Calculated properties

[r²SCAN] ZrIr5 (space group Cmmm): small-sphere absorption in water over the 400–700 nm range = 9.7 μm²/μm³, small-sphere absorption in water over the 700–1350 nm range = 3.2 μm²/μm³
[r²SCAN] LaPtCu2Ga2 (space group Cmmm): small-sphere absorption in water over the 400–700 nm range = 22 μm²/μm³, small-sphere absorption in water over the 700–1350 nm range = 6.2 μm²/μm³
[r²SCAN] CaPd2Al5 (space group Immm): small-sphere absorption in water over the 400–700 nm range = 16 μm²/μm³, small-sphere absorption in water over the 700–1350 nm range = 5.1 μm²/μm³
[r²SCAN] G-phase Ti6Ni16Si7: small-sphere absorption in water over the 400–700 nm range = 14 μm²/μm³, small-sphere absorption in water over the 700–1350 nm range = 4.7 μm²/μm³